Calculated properties

## hydroxylated monoclinic HfO2(-111), with 2.3 terminal OH and 2.3 bridging OH per nm², after replacing 1.5 OH per nm² by F, reaction OH(surface) + 1/2 F2(g) → F(surface) + 1/2 O2(g) + 1/2 H2(g), 1.31 nm² cell
RPBE//r2SCAN+rVV10 results
remark: not checked against measurements
cumulative average reaction energy up to this coverage, starting from zero: -0.94 eV

## diamond cubic Si (Fd-3m), interstitial Na
HSE06 + a hydrogenic model with r2SCAN's band mass results
remark: a lower state may be missing; this method missed its lab check
(+/0) thermodynamic transition level above the valence band edge: 1.11 eV
(+/0) thermodynamic transition level below the conduction band edge: 0.03 eV
experiment: Si (Fd-3m): defect level below the conduction band = 0.032 eV (for Na, donor, interstitial, implanted, annealed 720 C)

## amorphous In-Ga-Zn oxide (In:Ga:Zn = 1:1:4), O atom (bonded to 1 Ga and 3 Zn; 3.59 Å from the defect) at interstitial H (charge -1; as H on metal; nearest metals Ga at 1.6 Å, In at 2.2 Å, Zn at 2.5 Å, In at 3.4 Å and Ga at 3.5 Å)
DFT-r2SCAN results
remark: such values missed their lab check; a learned potential made the glass; usually not the lowest form at this charge; includes a lasting rearrangement of the glass; the sign means little, as η is near 1
C_Q(¹⁷O): -1.39 MHz
EFG asymmetry parameter η: 0.97

## NiAl (Pm-3m, #221), ledge along [011] on the (100) surface terminated by the Al layer, unreconstructed, one layer high, from the vicinal (6 -1 1) surface with terraces 12.2 Å wide, third lowest-energy edge termination in PBEsol at midway chemical potentials, whose least coordinated atom is Al with 4 neighbours, with 1 more Al atom per period than the crystal and its terraces would have, for the Al atom with 11 neighbours within 2.98 Å
DFT-PBEsol results
z − z_bulk (z along the outward normal of the vicinal surface): -0.04 Å
average change from bulk in the lengths of bonds to neighboring atoms: -1.5 %

## bare α-Al2O3(0001), C atom (bonded to 2 H, C and Al; C-C 1.54 Å, C-Al 2.00 Å) of intact adsorbed AlEt3, coverage 0.73 per nm²
HSE06 ΔSCF on r2SCAN+rVV10 geometries results
remark: not checked against measurements; at best metastable, as a reacted form is lower
core-level shift (CLS) of C 1s relative to carbon bonded to 2 H, one C and one Al in the free AlEt3 molecule: -1.15 eV

## gaseous SrI2
PBE0-D3(BJ) results
central-atom-to-ligand Sr-I distance: 2.983 Å
q_IAO of the central Sr: 1.76 e
Bader partial charge on the Sr centre: 1.60 e

## stack of two antiparallel ZrSe2 monolayers slipping from the AbC AcB to the AbC BaC stacking sequence, ε_biaxial = +4%, registry given bottom first, anions in caps
optB86b-vdW results
remark: the same calculation in r2SCAN+rVV10 missed its lab check; sensitive to the choice of valence shells
domain wall (DW) width (shear type, Frenkel-Kontorova estimate): 4.16 nm

## the gas-phase oxidative addition Rh(C2H4)Cp + HI → RhH(C2H4)CpI
PBE0-D3(BJ)//ωB97X-D3(BJ) results
remark: the same calculation in ωB97M-V missed its lab check on transition metals' reaction enthalpies
enthalpy change of the reaction at 298 K: -180.7 kJ mol⁻¹

## CHOH* → COH* + H* on the Si-terminated tetragonal WSi2(112) surface
harmonic transition-state theory on r2SCAN+rVV10//rev-vdW-DF2 results
remark: the same calculation in rev-vdW-DF2 missed its lab check on barriers; the surface itself rearranges
base-10 logarithm of the forward reaction rate constant in s⁻¹ at 200 °C: 1.3
base-10 logarithm of the forward reaction rate constant in s⁻¹ at 300 °C: 3.4
base-10 logarithm of the forward reaction rate constant in s⁻¹ at 400 °C: 4.9

## MoP (P-6m2, #187), unsupported (10-10) film with a thickness of 0.56 nm, made, asymmetric slab of 4 atomic layers, P-terminated top surface
DFT-r2SCAN results
remark: this method missed its lab check on elements' work functions
average work function of the top and bottom surfaces: 4.79 eV

## h-BN (P63/mmc), interstitial Zn, in the growth that favours it most, with chemical potentials relative to the elements of 0 eV for Zn
r2SCAN+rVV10 with HSE06 band edges results
remark: a lower state may be missing; an unsure finite-size correction; not checked against measurements
ΔEf(q = +2) with the Fermi energy at the VBM: -0.25 eV

## the gas-phase ligand exchange Nb(CH3O)5 + SiH2Cl2 → Nb(CH3O)4Cl + SiH2ClOCH3
ωB97M-V//ωB97X-D3(BJ) results
remark: not checked against measurements
enthalpy change of the reaction at 298 K: -49.5 kJ mol⁻¹
ΔG_rxn (100 °C, 1 bar): -51.1 kJ mol⁻¹
ΔG_rxn (200 °C, 1 bar): -51.4 kJ mol⁻¹
ΔG_rxn (300 °C, 1 bar): -51.8 kJ mol⁻¹
ΔG_rxn (400 °C, 1 bar): -52.1 kJ mol⁻¹

## peroxide defect formed by hole self-trapping (charge state +2) in amorphous In-Ga-Zn-O (In:Ga:Zn = 5:1:6), Fermi level at the conduction band minimum, against the perfect film
HISS results
remark: a learned potential made the glass; not checked against measurements, and a related check on crystals missed
standard deviation over sites at the top of the valence band of the formation energy (charge +2): 0.25 eV

## wurtzite GaN co-doped with Be on 2.08% of cation sites and O on 2.08% of anion sites, stress-free, Ga47BeN47O SQS supercell, one configuration
r2SCAN+rVV10 results
volume per cation: 22.48 Å³
c/a: 1.627
mean internal coordinate u: 0.3764

## polar orthorhombic (Pca21) Hf0.5Zr0.5O2 with Al on 3.12% of the cation sites and F on 1.56% of the anion sites, stress-free, one quasi-random Zr16Hf15AlO63F cell, uniform polarization reversal with the polar and spacer layers swapping roles
r2SCAN+rVV10 results
remark: not checked against measurements
energy difference between the reversed and initial states at fixed dopant positions: 15.3 meV per formula unit
spontaneous polarisation along c, taken as half the switched charge: 49.6 μC/cm²

## gas-phase reaction Be(NEtMe)2 → Be(NEtMe) + NEtMe
a collision-limit estimate on r2SCAN-D4//PBE0-D3(BJ) results
remark: not checked against measurements
maximum possible log10 k∞ at 200 °C, k∞ in s⁻¹: -23.7
maximum possible log10 k∞ at 300 °C, k∞ in s⁻¹: -16.1
maximum possible log10 k∞ at 400 °C, k∞ in s⁻¹: -10.7

## substrate-free Hf0.5Zr0.5O2 film with a thickness of 4 cation layers, cut parallel to the (111) plane of the polar Pca21 crystal, polar axis: c, ordering: alternate Hf and Zr planes, adsorbates: none
one-shot HSE06 on r2SCAN+rVV10 orbitals and geometries results
remark: not checked against measurements; the k-mesh can miss a band edge
ionization energy (IE) of the surface toward which the polarization points: 6.46 eV
ionization potential of the negatively polarized surface: 7.96 eV
depth of the conduction band minimum below the vacuum level of the positive polar face: 2.04 eV
electron affinity χ of the negatively poled surface: 3.54 eV
calculated energy band gap (counting any surface states): 4.42 eV

## protonolysis reaction SiCl(CH3)3(g) + HCOOH(g) → SiCl(CH3)2(OCHO)(g) + CH4(g)
r2SCAN-D4//ωB97X-D3(BJ) results
remark: the same calculation in ωB97M-V missed its lab check on activation energies
ΔH‡(298 K) relative to separated reactants on the singlet surface: 132.2 kJ mol⁻¹

## amorphous In-Ga-Zn oxide (In:Ga:Zn = 3:1:1), Zn atom (bonded to 5 O; to 4 O without the defect; 3.72 Å from the defect) at an O vacancy holding one H (charge +1; as H on metal; the missing O was bonded to 2 In and 1 Zn; nearest metals In at 1.8 Å, Zn at 1.9 Å, In at 2.1 Å, In at 3.3 Å and Zn at 3.4 Å)
DFT-r2SCAN results
remark: not checked against measurements; a learned potential made the glass; includes a lasting rearrangement of the glass; without the cell's charged background, about 0.2 eV higher per unit of positive charge; with the core hole its sign may differ
initial-state contribution to the Zn 1s binding energy shift from the average over Zn atoms in the defect-free film: -0.12 eV
defect-induced initial-state shift in the Zn 1s binding energy of the same atom: 0.04 eV

## clean TiN(100) slab, S atom (bonded to 2 H, and to Ti of the surface) of intact adsorbed H2S, adsorbed at a surface density of 0.86 × 10¹⁴ per cm²
r2SCAN+rVV10 results
internuclear distance of the sulfur-hydrogen bond: 1.35 Å
r(S_ads–Ti_surf): 2.70 Å
height z (z = 0 at the top heavy atom of the adsorbate-free surface): 2.6 Å

## formation of the CO⁺/Rh(CO)2⁻ ion pair in electron collisions with free Rh(CO)3 molecules
PBE0-D3(BJ)//ωB97X-D3(BJ) results
remark: not checked against measurements
0 K thermochemical threshold energy: 13.42 eV

## BuSH adsorbed on amorphous SiO2 with 2.1 OSiMe3 and 2.1 OH per nm², adsorbed without dissociation, 0.69/nm²
HSE06-D3//r2SCAN+rVV10 results
remark: not checked against measurements; one small patch, and a learned potential made the glass; the surface is metastable, as it has a lower form
E_slab+ads − E_slab − E_ads,free: -0.71 eV

## P-4m2 Si3Ge with 2.08% of the Si atoms replaced by P (7.5×10²⁰ cm⁻³), ordered alloy, periodic array of neutral dopants, site beside 4 Si, at the undoped r2SCAN lattice, site symmetry -42m, no spin-orbit coupling
DFT-r2SCAN results
remark: not checked against measurements; another form is close in energy, and other methods may prefer it
rms electron–impurity matrix element times supercell volume at momentum transfer 0.57 Å⁻¹, 0.21 eV from the band edge: 18 eV Å³

## the gas-phase dissociative ionization e⁻ + GaMe2(CH2SiMe3) → GaMe(CH2SiMe3) + CH3⁺ + 2 e⁻
ωB97M-V//ωB97X-D3(BJ) results
remark: not checked against measurements
0 K thermochemical threshold energy: 12.99 eV